When an O atom (bonded to 2 In and 2 Zn; 3.68 Å from the defect) at interstitial H (charge +1; as a hydroxyl; nearest metals In at 2.6 Å, Ga at 2.6 Å, In at 2.7 Å, In at 3.1 Å and In at 3.2 Å) in amorphous In-Ga-Zn oxide (In:Ga:Zn = 2:1:3) is calculated with LAK on r2SCAN geometries (remark: such values missed their lab check; a learned potential made the glass; includes a lasting rearrangement of the glass), the quadrupole coupling C_Q of ¹⁷O is 1.67 MHz.
When an O atom (bonded to 2 In and 1 Ga; 3.17 Å from the defect) at interstitial H (charge -1; as a hydroxyl; nearest metals In at 2.5 Å, In at 2.7 Å, In at 2.8 Å, Ga at 2.8 Å and Ga at 2.9 Å) in amorphous In-Ga-Zn oxide (In:Ga:Zn = 10:1:1) is calculated with HSE06 on r2SCAN geometries (remark: such values missed their lab check; a learned potential made the glass; it may ionize in a larger cell; metals trap two of the electrons, and in HSE06 such forms are almost never as stable as charge +1), the quadrupole coupling C_Q of ¹⁷O is -4.45 MHz.
We ran HSE06 on r2SCAN geometries on an O atom (bonded to 2 In and 2 Zn; 3.92 Å from the defect) at interstitial H (charge -1; as a hydroxyl; nearest metals Zn at 2.4 Å, Zn at 2.6 Å, In at 2.7 Å, In at 2.8 Å and In at 2.8 Å) in amorphous In-Zn oxide (In:Zn = 2:1) (remark: such values missed their lab check; a learned potential made the glass; it may ionize in a larger cell; metals trap two of the electrons, and in HSE06 such forms are almost never as stable as charge +1) and found that its quadrupole coupling C_Q of ¹⁷O is 4.81 MHz.
We ran DFT (r2SCAN) on an O atom (bonded to 3 In at 2.03 to 2.14 Å) in amorphous In-Ga-Zn-O (In:Ga:Zn = 1:4:1) (defect-free, quenched sample 6) (remark: such values missed their lab check; a learned potential made the glass) and found that its quadrupole coupling C_Q of ¹⁷O is 5.39 MHz and its field-gradient asymmetry η is 0.36.
We ran LAK on r2SCAN geometries on an O atom (bonded to 3 In; to 2 In and 1 Ga without the defect; 2.26 Å from the defect) at interstitial H (charge -1; as H on metal; nearest metals Ga at 1.5 Å, In at 2.3 Å, Ga at 3.4 Å, Ga at 3.7 Å and Zn at 3.8 Å) in amorphous In-Ga-Zn-O (In:Ga:Zn = 3:2:1) (remark: such values missed their lab check; a learned potential made the glass; usually not the lowest form at this charge; includes a lasting rearrangement of the glass) and found that its quadrupole coupling C_Q of ¹⁷O is 5.34 MHz.
We ran LAK on r2SCAN geometries on an O atom (bonded to 2 In and 2 Zn; 3.66 Å from the defect) at an O vacancy with one H 2.3 Å away (charge -1; as H on metal; the missing O was bonded to 1 In and 3 Zn; the metals nearest to the vacant site are In at 1.9 Å, Zn at 2.0 Å, Zn at 2.2 Å, Zn at 2.2 Å and In at 3.0 Å) in amorphous In-Zn-O with In:Zn = 1:1 (remark: such values missed their lab check; a learned potential made the glass; it may ionize in a larger cell; metals trap two of the electrons, and in HSE06 such forms are almost never as stable as charge +1) and found that its quadrupole coupling C_Q of ¹⁷O is 2.10 MHz.
We ran LAK on r2SCAN geometries on an O atom (bonded to 1 In and 2 Ga; 3.29 Å from the defect) at interstitial H (charge -1; as a hydroxyl; nearest metals Ga at 2.4 Å, Ga at 2.8 Å, Zn at 2.8 Å, In at 2.9 Å and In at 3.1 Å) in amorphous In-Ga-Zn oxide (In:Ga:Zn = 2:3:1) (remark: such values missed their lab check; a learned potential made the glass; it may ionize in a larger cell; metals trap two of the electrons, and in HSE06 such forms are almost never as stable as charge +1; includes a lasting rearrangement of the glass) and found that its quadrupole coupling C_Q of ¹⁷O is 4.46 MHz.
We ran LAK on r2SCAN geometries on an O atom (bonded to 1 In, 1 Ga and 1 Zn; 3.30 Å from the defect) at an O vacancy (charge +2; the missing O was bonded to 4 Zn; nearest metals Zn at 2.1 Å, Zn at 2.6 Å, Zn at 2.8 Å, Zn at 2.9 Å and Ga at 3.5 Å) in amorphous In-Ga-Zn-O (In:Ga:Zn = 1:3:6) (remark: such values missed their lab check; a learned potential made the glass) and found that its quadrupole coupling C_Q of ¹⁷O is 4.64 MHz.
We ran HSE06 on r2SCAN geometries on an O atom (bonded to 3 In and 1 Ga; 2.60 Å from the defect) at an O vacancy holding two H (charge +2; as one H on metal and a hydroxyl; the missing O was bonded to 2 In and 2 Ga; nearest metals Ga at 1.9 Å, In at 2.2 Å, In at 2.3 Å, Ga at 3.3 Å and Ga at 3.5 Å) in amorphous In-Ga-O with In:Ga = 2:1 (remark: such values missed their lab check; a learned potential made the glass) and found that its quadrupole coupling C_Q of ¹⁷O is -2.84 MHz.
When an O atom (bonded to 4 In at 2.08 to 2.61 Å) in amorphous In-Zn-O with In:Zn = 5:1 (defect-free, quenched sample 4) is calculated with DFT (r2SCAN) (remark: such values missed their lab check; a learned potential made the glass), the quadrupole coupling C_Q of ¹⁷O is 3.59 MHz and the field-gradient asymmetry η is 0.59.
We ran DFT (r2SCAN) on an O atom (bonded to 3 Ga; 3.82 Å from the defect) at interstitial H (charge +1; as a hydroxyl; nearest metals Ga at 2.3 Å, In at 2.4 Å, Ga at 2.5 Å, In at 2.7 Å and Ga at 2.8 Å) in amorphous In-Ga oxide (In:Ga = 1:5) (remark: such values missed their lab check; a learned potential made the glass) and found that its quadrupole coupling C_Q of ¹⁷O is 5.57 MHz and its field-gradient asymmetry η is 0.62.
When an O atom (bonded to 3 Ga; 3.94 Å from the defect) at an O vacancy (charge +2; the missing O was bonded to 1 In and 2 Ga; nearest metals Ga at 2.1 Å, In at 2.3 Å, Ga at 2.4 Å, Ga at 3.0 Å and In at 3.5 Å) in amorphous In-Ga-O with In:Ga = 1:1 is calculated with HSE06 on r2SCAN geometries (remark: such values missed their lab check; a learned potential made the glass), the quadrupole coupling C_Q of ¹⁷O is 4.62 MHz.
We ran HSE06 on r2SCAN geometries on an O atom (bonded to 1 In, 1 Ga and 1 Zn; 3.17 Å from the defect) at interstitial H (charge +1; as a hydroxyl; nearest metals Zn at 2.4 Å, Zn at 2.5 Å, Zn at 2.5 Å, In at 2.6 Å and In at 3.0 Å) in amorphous In-Ga-Zn oxide (In:Ga:Zn = 2:1:2) (remark: such values missed their lab check; a learned potential made the glass; includes a lasting rearrangement of the glass) and found that its quadrupole coupling C_Q of ¹⁷O is -4.78 MHz.
We ran HSE06 on r2SCAN geometries on an O atom (bonded to 4 Zn; 2.90 Å from the defect) at an O vacancy with one H 2.6 Å away (charge -1; as H on metal; the missing O was bonded to 4 Zn; the metals nearest to the vacant site are Zn at 1.5 Å, Zn at 1.6 Å, Zn at 1.8 Å, Zn at 2.1 Å and Zn at 3.5 Å) in amorphous Ga-Zn oxide (Ga:Zn = 1:2) (remark: such values missed their lab check; a learned potential made the glass; metals trap two of the electrons, and in HSE06 such forms are almost never as stable as charge +1) and found that its quadrupole coupling C_Q of ¹⁷O is 1.91 MHz.
We ran HSE06 on r2SCAN geometries on an O atom (bonded to 4 Zn; 2.97 Å from the defect) at an O vacancy holding one H (charge +1; as H on metal; the missing O was bonded to 1 Ga and 3 Zn; nearest metals Zn at 1.9 Å, Ga at 2.0 Å, Zn at 2.0 Å, Zn at 2.4 Å and Zn at 3.1 Å) in amorphous Ga-Zn-O with Ga:Zn = 1:5 (remark: such values missed their lab check; a learned potential made the glass; the sign means little, as η is near 1) and found that its quadrupole coupling C_Q of ¹⁷O is 1.46 MHz.
We ran DFT (r2SCAN) on an O atom (bonded to 1 In, 1 Ga and 1 Zn; 3.87 Å from the defect) at interstitial H (charge -1; as H on metal; nearest metals In at 1.8 Å, In at 1.9 Å, In at 3.1 Å, In at 3.3 Å and Ga at 3.4 Å) in amorphous In-Ga-Zn-O (In:Ga:Zn = 3:1:1) (remark: such values missed their lab check; a learned potential made the glass; usually not the lowest form at this charge) and found that its quadrupole coupling C_Q of ¹⁷O is 4.35 MHz and its field-gradient asymmetry η is 0.46.
When an O atom (bonded to 2 In and 1 Ga at 1.85 to 2.11 Å) in amorphous In-Ga oxide (In:Ga = 3:1) (defect-free, quenched sample 8) is calculated with DFT (r2SCAN) (remark: such values missed their lab check; a learned potential made the glass), the quadrupole coupling C_Q of ¹⁷O is 5.75 MHz and the field-gradient asymmetry η is 0.23.
When an O atom (bonded to 2 In and 2 Ga; 2.98 Å from the defect) at an O vacancy holding one H (charge -1; as H on metal; the missing O was bonded to 1 In, 1 Ga and 1 Zn; nearest metals Zn at 1.7 Å, Ga at 1.9 Å, In at 2.6 Å, Ga at 3.0 Å and Ga at 3.4 Å) in amorphous In-Ga-Zn-O (In:Ga:Zn = 1:2:1) is calculated with HSE06 on r2SCAN geometries (remark: such values missed their lab check; a learned potential made the glass; it may ionize in a larger cell; metals trap two of the electrons, and in HSE06 such forms are almost never as stable as charge +1; the sign means little, as η is near 1), the quadrupole coupling C_Q of ¹⁷O is -2.20 MHz.
When an O atom (bonded to 1 In, 1 Ga and 2 Zn; 2.93 Å from the defect) at an O vacancy with one H 2.1 Å away (charge -1; as H on metal; the missing O was bonded to 1 In, 1 Ga and 1 Zn; the metals nearest to the vacant site are Zn at 1.5 Å, Ga at 1.6 Å, In at 2.4 Å, Ga at 3.1 Å and Zn at 3.3 Å) in amorphous In-Ga-Zn-O (In:Ga:Zn = 1:3:2) is calculated with LAK on r2SCAN geometries (remark: such values missed their lab check; a learned potential made the glass; the structure isn't a minimum in HSE06; metals trap two of the electrons, and in HSE06 such forms are almost never as stable as charge +1), the quadrupole coupling C_Q of ¹⁷O is -2.19 MHz.
When an O atom (bonded to 3 Ga at 1.86 to 2.06 Å) in amorphous Ga-Zn-O with Ga:Zn = 5:1 (defect-free, quenched sample 4) is calculated with HSE06 on r2SCAN geometries (remark: such values missed their lab check; a learned potential made the glass), the quadrupole coupling C_Q of ¹⁷O is 5.24 MHz.
We ran DFT (r2SCAN) on an O atom (bonded to 2 In and 1 Ga; 2.76 Å from the defect) at interstitial H (charge -1; as H on metal; nearest metals In at 1.9 Å, In at 2.0 Å, Ga at 3.2 Å, Ga at 3.2 Å and In at 3.5 Å) in amorphous In-Ga-O with In:Ga = 1:2 (remark: such values missed their lab check; a learned potential made the glass; usually not the lowest form at this charge; includes a lasting rearrangement of the glass) and found that its quadrupole coupling C_Q of ¹⁷O is 4.82 MHz and its field-gradient asymmetry η is 0.50.
When an O atom (bonded to 1 In, 1 Ga and 2 Zn; 3.44 Å from the defect) at interstitial H (charge +1; as a hydroxyl; nearest metals Zn at 2.5 Å, Zn at 2.5 Å, In at 2.7 Å, In at 2.7 Å and In at 2.7 Å) in amorphous In-Ga-Zn-O (In:Ga:Zn = 1:1:2) is calculated with LAK on r2SCAN geometries (remark: such values missed their lab check; a learned potential made the glass; includes a lasting rearrangement of the glass), the quadrupole coupling C_Q of ¹⁷O is 3.47 MHz.
We ran DFT (r2SCAN) on an O atom (bonded to 3 Ga; 2.96 Å from the defect) at an O vacancy (charge +2; the missing O was bonded to 3 Ga; nearest metals Ga at 1.7 Å, Ga at 2.0 Å, Ga at 2.8 Å, Ga at 3.3 Å and Ga at 3.3 Å) in Ga2O3 with an amorphous structure (remark: such values missed their lab check; a learned potential made the glass; includes a lasting rearrangement of the glass) and found that its quadrupole coupling C_Q of ¹⁷O is 4.33 MHz and its field-gradient asymmetry η is 0.11.
We ran DFT (r2SCAN) on an O atom (bonded to 1 In, 1 Ga and 2 Zn; 2.86 Å from the defect) at an O vacancy with one H 2.3 Å away (charge +1; as H on metal; the missing O was bonded to 1 In, 1 Ga and 2 Zn; the metals nearest to the vacant site are Ga at 2.0 Å, Zn at 2.2 Å, Zn at 2.4 Å, In at 3.0 Å and Ga at 3.1 Å) in InGaZnO4 with an amorphous structure (remark: such values missed their lab check; a learned potential made the glass) and found that its quadrupole coupling C_Q of ¹⁷O is 3.12 MHz and its field-gradient asymmetry η is 0.62.
When an O atom (bonded to 2 Ga and 1 Zn; 2.68 Å from the defect) at an O vacancy (charge 0; the missing O was bonded to 3 Ga; nearest metals Ga at 1.5 Å, Ga at 1.9 Å, Ga at 2.1 Å, Zn at 3.2 Å and Zn at 3.6 Å) in amorphous Ga-Zn oxide (Ga:Zn = 1:1) is calculated with DFT (r2SCAN) (remark: such values missed their lab check; a learned potential made the glass; includes a lasting rearrangement of the glass), the quadrupole coupling C_Q of ¹⁷O is 6.12 MHz and the field-gradient asymmetry η is 0.59.
We ran LAK on r2SCAN geometries on an O atom (bonded to 2 Ga and 1 Zn; 3.32 Å from the defect) at an O vacancy (charge +2; the missing O was bonded to 2 Ga and 2 Zn; nearest metals Ga at 2.1 Å, Ga at 2.3 Å, Zn at 2.4 Å, Zn at 2.7 Å and Ga at 3.6 Å) in amorphous Ga-Zn-O with Ga:Zn = 2:1 (remark: such values missed their lab check; a learned potential made the glass) and found that its quadrupole coupling C_Q of ¹⁷O is 4.24 MHz.
When an O atom (bonded to 1 In and 3 Zn; 3.09 Å from the defect) at an O vacancy holding one H (charge -1; as H on metal; the missing O was bonded to 4 Zn; nearest metals Zn at 1.6 Å, Zn at 1.6 Å, Zn at 1.8 Å, Zn at 2.1 Å and Zn at 3.3 Å) in amorphous In-Zn-O with In:Zn = 1:2 is calculated with LAK on r2SCAN geometries (remark: such values missed their lab check; a learned potential made the glass; it may ionize in a larger cell; metals trap two of the electrons, and in HSE06 such forms are almost never as stable as charge +1), the quadrupole coupling C_Q of ¹⁷O is 3.37 MHz.
We ran HSE06 on r2SCAN geometries on an O atom (bonded to 2 In and 1 Ga at 1.88 to 2.13 Å) in amorphous In-Ga-Zn oxide (In:Ga:Zn = 4:1:1) (defect-free, quenched sample 5) (remark: such values missed their lab check; a learned potential made the glass) and found that its quadrupole coupling C_Q of ¹⁷O is 5.74 MHz.
When an O atom (bonded to 1 In and 3 Zn; 3.17 Å from the defect) at an O vacancy holding one H (charge -1; as H on metal; the missing O was bonded to 4 Zn; nearest metals Zn at 1.9 Å, Zn at 1.9 Å, Zn at 2.0 Å, Zn at 2.5 Å and In at 3.0 Å) in amorphous In-Zn-O with In:Zn = 1:5 is calculated with HSE06 on r2SCAN geometries (remark: such values missed their lab check; a learned potential made the glass; it may ionize in a larger cell; metals trap two of the electrons, and in HSE06 such forms are almost never as stable as charge +1), the quadrupole coupling C_Q of ¹⁷O is 2.62 MHz.
We ran HSE06 on r2SCAN geometries on an O atom (bonded to 3 In and 1 Zn; to 4 In without the defect; 2.43 Å from the defect) at an O vacancy holding two H (charge 0; as two H on metals; the missing O was bonded to 3 In; nearest metals In at 1.9 Å, In at 2.1 Å, In at 2.3 Å, In at 3.1 Å and Ga at 3.4 Å) in amorphous In-Ga-Zn-O (In:Ga:Zn = 2:1:1) (remark: such values missed their lab check; a learned potential made the glass) and found that its quadrupole coupling C_Q of ¹⁷O is 4.92 MHz.